- Ta3NbC2 (space group P21/m): SCAN (remark: doubtful: it includes the strain energy of another functional's geometry) ΔE_f -0.6 eV/atom
- TaW2TiSe8 (space group Pmm2): PBE+D3(BJ) ΔE_f -0.7 eV/atom